Simulation summary

Crystal; Space group; Theory; Result
monoclinic CoFe3O16P4; Pm; r²SCAN+U; "density ρ 3.68 g cm⁻³; formation energy ΔEcp relative to the most competing phases 20 meV/atom"
rhombohedral Ho5Li3S8; R-3m; r2SCAN; "density ρ 5.71 g cm⁻³; formation energy ΔEcp relative to the most competing phases 6 meV/atom; DOS at EF 0.20 per eV per atom"